Relaxed structures from a DFT study of an ordered monolayer of the thiol C7H8S (R-SH → RS* + H*, R = benzyl, H* on a surface anion) on bare AlN(10-10)

They can include metastable forms, forms that only their symmetry keeps from distorting, and reference structures, such as a clean host or a free molecule. Many lattices were held, and may come from another functional. Learned potentials proposed many of the starting structures, and made any amorphous part.

A slab (24 Al, 14 C, 16 H, 24 N and 2 S atoms), relaxed in rev-vdW-DF2 with the first 24 atoms held:
80
Lattice="-7.8182 1.4622 0 -0.3952 -5.8486 0 0 0 36" pbc="T T F"
N -2.651 -4.917 1
N -7.731 -1.993 1
N -4.993 -0.531 1
Al -6.907 -3.536 1.201
Al -4.17 -2.074 1.201
Al -1.432 -0.612 1.201
Al -1.557 -3.671 1.763
N -5.19 -3.458 1.84
N -2.452 -1.996 1.84
Al -6.638 -0.746 1.763
Al -3.9 0.716 1.763
N -7.532 0.928 1.84
N -1.293 -4.165 3.64
N -6.374 -1.241 3.64
N -3.636 0.221 3.64
Al -0.405 -5.829 3.68
Al -5.485 -2.905 3.68
Al -2.747 -1.443 3.68
Al -2.936 -4.384 4.512
N -6.57 -4.168 4.535
Al -0.198 -2.921 4.512
N -3.832 -2.706 4.535
N -1.094 -1.244 4.535
Al -5.279 0.003 4.512
N -2.651 -4.893 6.316
Al -6.855 -3.643 6.347
Al -4.109 -2.18 6.346
Al -1.369 -0.725 6.343
N -5.019 -0.509 6.327
N -7.745 -1.967 6.357
Al -4.311 -5.092 7.181
N -5.221 -3.42 7.237
N -2.445 -1.981 7.222
Al -1.576 -3.658 7.255
Al -6.643 -0.729 7.272
N -7.545 0.952 7.269
N -3.605 0.213 8.922
Al -2.774 -1.478 9.023
Al -0.403 -5.831 9.06
N -1.316 -4.184 9.103
Al -5.435 -2.885 9.07
N -6.37 -1.223 9.135
Al -3.061 -4.317 9.905
N -6.537 -4.211 9.918
N -3.832 -2.674 9.89
N -1.095 -1.252 9.916
Al -5.15 0.011 9.936
Al -0.228 -2.935 10.001
H -6.701 -3.833 10.87
H -1.334 -0.987 10.885
S -3.645 0.375 11.835
S -8.041 -2.125 12.17
H -4.574 -3.164 12.275
H -7.168 0.154 12.32
H -5.904 -1.078 12.625
C -6.946 -0.79 12.849
C -4.702 -4.082 12.871
H -5.778 -4.283 12.997
H -3.04 -2.112 13.724
H -0.052 -0.014 14.107
C -4.025 -3.976 14.206
C -7.093 -0.563 14.328
C -3.215 -2.871 14.495
C -7.546 0.672 14.81
H -6.337 -2.517 14.879
H -4.467 0.03 14.982
C -4.236 -4.948 15.196
C -6.693 -1.548 15.242
C -2.642 -2.726 15.76
H -2.016 -1.859 15.973
C -7.569 0.931 16.183
H -0.497 -5.409 16.539
C -3.661 -4.806 16.458
C -6.723 -1.293 16.612
C -2.867 -3.69 16.744
C -7.153 -0.049 17.086
H -3.445 0.28 17.221
H -6.391 -2.067 17.31
H -2.417 -3.574 17.734
H -7.163 0.155 18.16

A slab (24 Al, 14 C, 16 H, 24 N and 2 S atoms), relaxed in rev-vdW-DF2 with the first 24 atoms held:
80
Lattice="8.2133 4.3864 0 -2.3426 4.3864 0 0 0 36" pbc="T T F"
N 0.482 2.393 1
N 3.22 3.856 1
N 5.958 5.318 1
Al 1.306 0.851 1.201
Al 4.044 2.313 1.201
Al 6.782 3.775 1.201
Al -1.162 2.178 1.763
Al 1.576 3.64 1.763
N -2.057 3.853 1.84
Al 4.313 5.102 1.763
N 0.681 5.315 1.84
N 3.419 6.777 1.84
N -0.898 1.683 3.64
N 1.839 3.146 3.64
N 4.577 4.608 3.64
Al -0.01 0.019 3.68
Al 2.728 1.481 3.68
Al 5.466 2.944 3.68
Al 0.197 2.927 4.512
Al 2.935 4.389 4.512
N -0.699 4.605 4.535
Al 5.672 5.851 4.512
N 2.039 6.067 4.535
N 4.776 7.529 4.535
Al 1.358 0.733 6.35
Al 4.103 2.209 6.336
N 0.452 2.406 6.326
N 3.223 3.886 6.314
Al 6.844 3.669 6.354
N 5.943 5.346 6.361
Al 1.563 3.664 7.175
N 0.683 5.34 7.21
Al -1.171 2.207 7.285
Al 4.293 5.121 7.25
N 3.401 6.803 7.261
N 6.13 8.267 7.265
N 1.867 3.13 8.926
Al 2.682 1.437 9.021
Al 5.463 2.955 9.041
Al 0.06 0.041 9.103
N -0.886 1.694 9.138
N 4.538 4.597 9.093
Al 0.256 3.033 9.91
Al 2.847 4.361 9.932
N -0.666 4.597 9.908
N 2.037 6.064 9.911
N 4.781 7.525 9.908
Al 5.653 5.849 9.992
H 1.841 6.334 10.888
H 4.607 7.855 10.876
S 1.834 3.281 11.825
S 5.555 5.091 12.12
H 0.526 5.247 12.345
H -1.498 2.818 12.485
C 0.994 4.47 12.966
H 4.381 2.607 13.125
C 6.116 6.54 13.133
H 0.41 1.031 13.192
H 0.185 3.853 13.388
H 5.222 7.1 13.447
C 2.209 6.402 14.028
C 1.799 5.063 14.085
C -0.022 1.15 14.192
C 6.909 6.091 14.329
H 5.391 3.695 15.09
C 2.766 7.026 15.145
H -0.642 4.722 15.216
C 0.699 0.754 15.32
H 1.708 3.291 15.323
C 2.011 4.34 15.27
C 6.367 6.226 15.613
H 5.374 6.661 15.723
C 2.93 6.312 16.333
C 2.572 4.961 16.386
C 0.145 0.888 16.597
C 7.082 5.817 16.741
H 3.342 6.808 17.216
H 2.717 4.388 17.306
H 0.714 0.561 17.471
H 6.637 5.928 17.734

A slab (24 Al, 14 C, 16 H, 24 N and 2 S atoms), relaxed in rev-vdW-DF2 with the first 24 atoms held:
80
Lattice="8.2133 4.3864 0 -2.3426 4.3864 0 0 0 36" pbc="T T F"
N 0.482 2.393 1
N 3.22 3.856 1
N 5.958 5.318 1
Al 1.306 0.851 1.201
Al 4.044 2.313 1.201
Al 6.782 3.775 1.201
Al -1.162 2.178 1.763
Al 1.576 3.64 1.763
N -2.057 3.853 1.84
Al 4.313 5.102 1.763
N 0.681 5.315 1.84
N 3.419 6.777 1.84
N -0.898 1.683 3.64
N 1.839 3.146 3.64
N 4.577 4.608 3.64
Al -0.01 0.019 3.68
Al 2.728 1.481 3.68
Al 5.466 2.944 3.68
Al 0.197 2.927 4.512
Al 2.935 4.389 4.512
N -0.699 4.605 4.535
Al 5.672 5.851 4.512
N 2.039 6.067 4.535
N 4.776 7.529 4.535
Al 1.361 0.74 6.346
Al 4.099 2.205 6.341
N 0.471 2.421 6.344
Al 6.844 3.662 6.35
N 3.197 3.875 6.327
N 5.953 5.344 6.332
Al -1.173 2.204 7.25
N -2.065 3.884 7.249
Al 4.296 5.125 7.205
N 0.667 5.344 7.247
N 3.396 6.796 7.232
Al 1.563 3.667 7.25
Al 2.715 1.488 9.03
N 4.578 4.59 8.998
Al 5.517 2.952 9.055
N 1.847 3.162 9.077
N 7.313 6.058 9.083
Al 5.825 8.746 9.081
Al 5.591 5.917 9.809
N -0.687 4.58 9.884
N 2.032 6.064 9.887
N 4.773 7.509 9.921
Al 0.203 2.92 9.992
Al 2.966 4.419 9.957
H -0.862 4.934 10.849
H 1.882 6.39 10.858
H 7.027 5.067 11.735
S 0.602 2.322 12.137
S 3.77 4.244 12.058
C 7.225 5.833 12.512
H 6.413 6.583 12.52
H 1.501 4.997 12.584
H 4.467 7.589 13.019
C 2.482 5.11 13.072
H 2.732 6.185 13.066
C 7.299 5.134 13.843
C 7.041 3.761 13.933
C 2.366 4.617 14.492
H 0.3 5.258 14.622
H 4.389 3.876 14.68
H -0.391 2.533 14.942
C -0.613 1.465 15.008
C 3.435 4.042 15.187
C 1.144 4.807 15.156
H 4.518 6.43 15.237
C 4.722 7.501 15.173
C 7.623 5.209 16.245
C 5.006 8.227 16.332
C 3.293 3.671 16.526
C 1.002 4.437 16.494
H 4.137 3.213 17.048
H 0.042 4.592 16.993
H -0.36 1.399 17.146
C 2.076 3.866 17.183
H 5.023 7.72 17.3
H 1.963 3.569 18.229

A slab (16 Al, 7 C, 8 H, 16 N and 1 S atoms), relaxed in rev-vdW-DF2 with the first 16 atoms held:
48
Lattice="5.4756 2.9243 0 -2.3426 4.3864 0 0 0 36" pbc="T T F"
N 0.482 2.393 1
N 3.22 3.856 1
Al 1.306 0.851 1.201
Al 4.044 2.313 1.201
Al -1.162 2.178 1.763
Al 1.576 3.64 1.763
N -2.057 3.853 1.84
N 0.681 5.315 1.84
N -0.898 1.683 3.64
N 1.839 3.146 3.64
Al -0.01 0.019 3.68
Al 2.728 1.481 3.68
Al 0.197 2.927 4.512
Al 2.935 4.389 4.512
N -0.699 4.605 4.535
N 2.039 6.067 4.535
Al 1.371 0.747 6.346
N 0.489 2.429 6.33
N 3.188 3.866 6.333
Al 4.096 2.193 6.352
Al -1.175 2.202 7.174
N -2.059 3.875 7.211
Al 1.562 3.666 7.285
N 0.654 5.342 7.276
N -0.883 1.66 8.929
Al 5.426 2.898 9.02
Al 2.795 1.495 9.113
N 1.837 3.144 9.182
Al 0.113 2.891 9.906
Al 2.982 4.503 9.921
N -0.701 4.589 9.91
N 2.069 6.067 9.915
H -0.905 4.864 10.883
S -0.868 1.779 11.818
H -1.76 3.931 12.506
H 3.745 2.004 12.727
C -1.426 3.036 13.05
H -0.535 3.283 13.644
C 1.609 5.805 13.628
C 2.938 5.464 13.926
H 1.89 1.336 14.26
C 0.575 5.421 14.484
C 3.207 4.704 15.073
H 4.241 4.426 15.303
C 0.852 4.669 15.63
C 2.17 4.303 15.917
H 0.041 4.367 16.297
H 2.394 3.706 16.804

A slab (16 Al, 7 C, 8 H, 16 N and 1 S atoms), relaxed in rev-vdW-DF2 with the first 16 atoms held:
48
Lattice="-5.0804 2.9243 0 -0.3952 -5.8486 0 0 0 36" pbc="T T F"
N -4.994 -0.531 1
N -2.256 0.931 1
Al -4.17 -2.074 1.201
Al -1.432 -0.612 1.201
Al -1.557 -3.671 1.763
N -2.452 -1.996 1.84
Al -3.9 0.716 1.763
N -4.794 2.39 1.84
N -1.293 -4.165 3.64
N -3.636 0.221 3.64
Al -0.405 -5.829 3.68
Al -2.747 -1.443 3.68
Al -2.936 -4.384 4.512
Al -0.198 -2.921 4.512
N -3.832 -2.706 4.535
N -1.094 -1.244 4.535
Al -1.379 -0.719 6.344
N -5.011 -0.517 6.334
N -2.263 0.964 6.329
Al -4.105 -2.188 6.354
N -2.442 -1.986 7.235
Al -3.92 0.754 7.192
Al -1.564 -3.659 7.267
N -4.831 2.431 7.254
N -3.605 0.203 8.939
Al -2.761 -1.491 9.041
Al -5.45 -2.886 9.09
N -1.307 -4.16 9.17
N -3.841 -2.673 9.913
N -1.072 -1.287 9.923
Al -5.171 0.006 9.936
Al -2.675 1.535 9.902
H -1.263 -0.986 10.892
S -3.686 0.349 11.841
H -4.767 -3.226 12.312
C -4.288 1.717 12.934
H -3.013 -2.027 13.33
H -0.203 -1.516 13.289
C -3.727 -3.925 14.073
C -2.918 -2.782 14.117
H -3.84 0.068 15.062
C -3.218 0.968 15.095
C -2.016 -2.594 15.169
H -1.405 -1.688 15.208
C -2.311 1.152 16.138
C -1.902 -3.553 16.177
H -2.232 0.399 16.927
H -1.192 -3.408 16.995

A slab (16 Al, 7 C, 8 H, 16 N and 1 S atoms), relaxed in rev-vdW-DF2 with the first 16 atoms held:
48
Lattice="5.4756 2.9243 0 -2.3426 4.3864 0 0 0 36" pbc="T T F"
N 0.482 2.393 1
N 3.22 3.856 1
Al 1.306 0.851 1.201
Al 4.044 2.313 1.201
Al -1.162 2.178 1.763
Al 1.576 3.64 1.763
N -2.057 3.853 1.84
N 0.681 5.315 1.84
N -0.898 1.683 3.64
N 1.839 3.146 3.64
Al -0.01 0.019 3.68
Al 2.728 1.481 3.68
Al 0.197 2.927 4.512
Al 2.935 4.389 4.512
N -0.699 4.605 4.535
N 2.039 6.067 4.535
Al 1.37 0.746 6.346
N 0.487 2.427 6.332
N 3.191 3.867 6.333
Al 4.097 2.194 6.351
Al -1.175 2.202 7.18
N -2.059 3.875 7.214
Al 1.563 3.667 7.276
N 0.655 5.341 7.272
N -0.881 1.66 8.945
Al 3.091 7.284 9.028
Al 2.793 1.493 9.109
N 1.846 3.147 9.163
Al 0.134 2.898 9.906
Al 2.971 4.51 9.891
N -0.693 4.585 9.901
N 2.065 6.066 9.911
H -0.932 4.854 10.87
S -0.667 1.782 11.8
H 1.981 3.49 12.638
H -0.6 3.911 13.023
C -0.58 2.849 13.317
C 1.933 2.836 13.517
H 4.073 2.638 13.633
H 4.001 5.561 13.92
C 0.683 2.468 14.038
C 3.116 2.366 14.086
C 0.646 1.649 15.174
C 0.723 5.925 15.213
H -0.322 1.352 15.591
H 1.646 5.539 15.655
C 1.829 1.192 15.762
H -0.558 4.933 16.643

A slab (40 Al, 14 C, 16 H, 40 N and 2 S atoms), relaxed in rev-vdW-DF2 with the first 40 atoms held:
112
Lattice="-1.9475 10.235 0 -7.8182 1.4622 0 0 0 36" pbc="T T F"
N -2.256 0.931 1
N -7.336 3.856 1
N -4.598 5.318 1
N -1.861 6.78 1
N -6.941 9.704 1
Al -6.512 2.313 1.201
Al -3.774 3.775 1.201
Al -1.037 5.237 1.201
Al -6.117 8.161 1.201
Al -3.379 9.623 1.201
Al -1.162 2.178 1.763
N -4.794 2.39 1.84
N -2.057 3.852 1.84
Al -6.243 5.102 1.763
Al -3.505 6.564 1.763
N -7.137 6.777 1.84
N -4.399 8.239 1.84
Al -8.585 9.489 1.763
Al -5.847 10.951 1.763
N -9.48 11.163 1.84
N -0.898 1.683 3.64
N -5.979 4.608 3.64
N -3.241 6.07 3.64
N -8.321 8.994 3.64
N -5.583 10.456 3.64
Al -0.01 0.019 3.68
Al -5.09 2.944 3.68
Al -2.352 4.406 3.68
Al -7.433 7.33 3.68
Al -4.695 8.792 3.68
Al -2.541 1.465 4.512
N -6.175 1.681 4.535
N -3.437 3.143 4.535
Al -7.621 4.389 4.512
Al -4.884 5.851 4.512
N -8.517 6.067 4.535
Al -2.146 7.314 4.512
N -5.78 7.529 4.535
N -3.042 8.991 4.535
Al -7.226 10.238 4.512
N -2.259 0.953 6.321
Al -3.715 3.665 6.343
N -4.618 5.333 6.327
N -1.855 6.804 6.342
Al -6.065 8.053 6.341
Al -3.314 9.509 6.349
N -6.965 9.726 6.322
Al -6.458 2.204 6.356
N -7.354 3.885 6.356
Al -8.788 6.578 6.358
Al -3.92 0.752 7.178
N -4.805 2.431 7.239
N -2.076 3.86 7.244
Al -6.255 5.135 7.248
Al -3.516 6.579 7.195
N -4.414 8.242 7.213
Al -1.182 2.184 7.258
N -7.143 6.817 7.261
Al -8.592 9.533 7.253
N -9.499 11.2 7.253
N -5.581 10.422 8.927
N -3.227 6.041 8.998
Al -4.647 8.79 9.013
N -0.927 1.662 9.126
Al -5.136 2.905 9.066
Al -2.294 4.387 9.065
N -5.966 4.613 9.09
Al -7.471 7.3 9.093
N -8.293 9.008 9.13
Al -9.753 11.685 9.134
Al -2.219 7.399 9.768
Al -2.615 1.381 9.911
N -6.174 1.693 9.928
N -3.423 3.087 9.912
Al -7.675 4.478 9.865
Al -4.847 5.877 9.919
N -8.519 6.062 9.914
N -5.766 7.517 9.891
N -3.058 8.976 9.904
Al -7.201 10.372 9.892
H -3.596 3.418 10.876
H -5.874 7.857 10.859
S -5.668 10.373 11.813
S -3.995 5.577 12.011
H -8.96 11.051 12.043
H -0.384 1.164 12.061
H -5.965 3.705 12.056
C -8.103 3.661 12.405
C -6.834 4.269 12.407
H -4.876 2.058 12.731
H -2.371 2.422 12.919
C -1.388 2.889 12.917
C -6.665 5.558 12.944
H -5.416 7.309 12.961
H -3.115 8.41 12.961
C -8.891 10.537 13.009
C -5.315 6.217 13.095
C -4.558 1.095 13.158
C -1.226 4.177 13.421
C -7.787 6.239 13.426
C -2.181 8.409 13.53
C -7.678 10.574 13.714
H -2.087 4.727 13.801
H -7.673 7.252 13.825
H -3.81 1.275 13.944
H -4.961 6.067 14.131
C -2.088 7.762 14.767
C -7.59 9.912 14.946
H -2.955 7.246 15.186
C -8.7 9.243 15.47
H -6.649 9.932 15.504
H -8.622 8.739 16.436

A slab (40 Al, 14 C, 16 H, 40 N and 2 S atoms), relaxed in rev-vdW-DF2 with the first 40 atoms held:
112
Lattice="-1.9475 10.235 0 -7.8182 1.4622 0 0 0 36" pbc="T T F"
N -2.256 0.931 1
N -7.336 3.856 1
N -4.598 5.318 1
N -1.861 6.78 1
N -6.941 9.704 1
Al -6.512 2.313 1.201
Al -3.774 3.775 1.201
Al -1.037 5.237 1.201
Al -6.117 8.161 1.201
Al -3.379 9.623 1.201
Al -1.162 2.178 1.763
N -4.794 2.39 1.84
N -2.057 3.852 1.84
Al -6.243 5.102 1.763
Al -3.505 6.564 1.763
N -7.137 6.777 1.84
N -4.399 8.239 1.84
Al -8.585 9.489 1.763
Al -5.847 10.951 1.763
N -9.48 11.163 1.84
N -0.898 1.683 3.64
N -5.979 4.608 3.64
N -3.241 6.07 3.64
N -8.321 8.994 3.64
N -5.583 10.456 3.64
Al -0.01 0.019 3.68
Al -5.09 2.944 3.68
Al -2.352 4.406 3.68
Al -7.433 7.33 3.68
Al -4.695 8.792 3.68
Al -2.541 1.465 4.512
N -6.175 1.681 4.535
N -3.437 3.143 4.535
Al -7.621 4.389 4.512
Al -4.884 5.851 4.512
N -8.517 6.067 4.535
Al -2.146 7.314 4.512
N -5.78 7.529 4.535
N -3.042 8.991 4.535
Al -7.226 10.238 4.512
N -2.26 0.949 6.324
Al -3.71 3.664 6.348
N -4.619 5.333 6.321
N -1.851 6.809 6.329
Al -6.065 8.056 6.345
Al -3.315 9.504 6.348
N -6.973 9.724 6.333
Al -6.462 2.204 6.35
N -7.351 3.886 6.361
Al -8.788 6.583 6.357
Al -3.919 0.745 7.186
Al -1.192 2.199 7.246
N -4.82 2.418 7.231
N -2.063 3.868 7.226
Al -6.247 5.145 7.246
Al -3.509 6.584 7.186
N -4.417 8.249 7.218
N -7.142 6.822 7.27
Al -8.603 9.509 7.275
N -9.492 11.192 7.259
N -3.207 6.045 8.936
Al -5.034 2.969 9.046
Al -4.631 8.785 9.033
N -5.58 10.423 8.954
N -0.932 1.656 9.118
Al -2.326 4.366 9.086
N -5.953 4.624 9.109
Al -7.465 7.291 9.109
Al -2.022 10.198 9.087
N -8.316 8.993 9.173
Al -7.686 4.49 9.784
Al -2.677 1.523 9.885
N -6.182 1.685 9.86
N -3.444 3.157 9.898
Al -4.761 5.858 9.923
N -8.518 6.056 9.926
Al -2.258 7.329 9.923
N -5.744 7.487 9.914
N -3.051 8.959 9.921
Al -7.186 10.305 9.882
H -6.302 1.979 10.839
H -5.857 7.816 10.883
S -5.78 10.52 11.809
S -3.322 6.136 11.882
H -6.722 5.19 12.239
H -1.139 2.657 12.382
C -6.791 4.113 12.428
H -4.255 8.326 12.4
C -8.055 3.512 12.535
H -4.648 3.84 12.573
C -5.629 3.369 12.675
H -6.64 8.156 12.784
C -0.329 0.697 12.891
C -5.716 2.019 13.043
C -4.002 7.444 13.007
H -3.252 10.448 12.956
C -6.988 1.429 13.152
C -4.477 1.211 13.287
H -9.012 10.606 13.428
H -3.645 1.855 13.61
C -6.473 7.409 13.566
H -3.163 7.712 13.67
C -5.17 6.955 13.82
H -8.57 7.281 14.066
H -6.598 10.684 14.063
C -7.56 6.934 14.306
C -4.982 6.018 14.849
H -3.973 5.648 15.055
C -7.356 6.002 15.324
C -6.062 5.549 15.595
H -8.202 5.624 15.902
H -5.895 4.818 16.39

A slab (40 Al, 14 C, 16 H, 40 N and 2 S atoms), relaxed in rev-vdW-DF2 with the first 40 atoms held:
112
Lattice="-1.9475 10.235 0 -7.8182 1.4622 0 0 0 36" pbc="T T F"
N -2.256 0.931 1
N -7.336 3.856 1
N -4.598 5.318 1
N -1.861 6.78 1
N -6.941 9.704 1
Al -6.512 2.313 1.201
Al -3.774 3.775 1.201
Al -1.037 5.237 1.201
Al -6.117 8.161 1.201
Al -3.379 9.623 1.201
Al -1.162 2.178 1.763
N -4.794 2.39 1.84
N -2.057 3.852 1.84
Al -6.243 5.102 1.763
Al -3.505 6.564 1.763
N -7.137 6.777 1.84
N -4.399 8.239 1.84
Al -8.585 9.489 1.763
Al -5.847 10.951 1.763
N -9.48 11.163 1.84
N -0.898 1.683 3.64
N -5.979 4.608 3.64
N -3.241 6.07 3.64
N -8.321 8.994 3.64
N -5.583 10.456 3.64
Al -0.01 0.019 3.68
Al -5.09 2.944 3.68
Al -2.352 4.406 3.68
Al -7.433 7.33 3.68
Al -4.695 8.792 3.68
Al -2.541 1.465 4.512
N -6.175 1.681 4.535
N -3.437 3.143 4.535
Al -7.621 4.389 4.512
Al -4.884 5.851 4.512
N -8.517 6.067 4.535
Al -2.146 7.314 4.512
N -5.78 7.529 4.535
N -3.042 8.991 4.535
Al -7.226 10.238 4.512
N -2.275 0.943 6.333
Al -3.71 3.665 6.341
N -7.35 3.882 6.338
N -4.606 5.341 6.327
N -1.871 6.803 6.345
Al -6.063 8.055 6.344
N -6.95 9.733 6.338
Al -6.454 2.199 6.352
Al -0.975 5.122 6.352
Al -3.32 9.505 6.351
Al -3.911 0.744 7.246
Al -1.19 2.192 7.223
N -4.794 2.42 7.224
N -2.074 3.876 7.239
Al -6.249 5.138 7.216
Al -3.525 6.584 7.23
N -7.146 6.811 7.245
N -4.427 8.255 7.241
Al -8.595 9.53 7.225
N -9.5 11.191 7.234
N -0.927 1.665 9.041
Al -5.109 2.912 9.036
N -5.952 4.612 9.032
Al -0.009 0.005 9.102
Al -2.292 4.386 9.076
N -3.23 6.042 9.064
Al -7.454 7.28 9.078
Al -4.66 8.795 9.059
N -8.289 8.983 9.074
N -5.592 10.441 9.087
Al -7.664 4.455 9.719
Al -2.191 7.415 9.734
Al -7.3 10.379 9.841
N -6.193 1.725 9.865
N -3.422 3.106 9.87
N -8.493 6.03 9.917
N -5.764 7.5 9.89
N -3.042 8.968 9.885
Al -2.534 1.432 10.003
Al -4.873 5.835 9.963
H -3.602 3.439 10.837
H -5.93 7.766 10.872
H -6.308 3.601 11.683
H -4.19 9.042 11.945
H -4.911 1.14 12.121
S -4.576 5.251 12.143
H -9.281 10.823 12.126
S -2.289 1.195 12.252
C -7.175 10.342 12.298
H -7.014 5.12 12.369
C -8.554 10.044 12.377
C -6.188 4.395 12.46
C -6.2 9.399 12.672
C -4.716 9.71 12.654
C -8.968 8.77 12.764
H -2.215 7.066 12.852
C -8.001 7.815 13.115
C -6.641 8.125 13.085
H -8.323 6.82 13.431
H -5.902 7.371 13.374
H -4.227 2.939 13.719
H -4.301 9.495 13.654
C -6.244 3.719 13.808
H -8.286 4.324 14.183
C -5.158 2.976 14.292
C -7.425 3.764 14.559
C -5.261 2.28 15.496
C -7.525 3.07 15.766
H -4.407 1.7 15.857
C -6.444 2.322 16.237
H -0.636 1.653 16.34
H -6.522 1.779 17.182
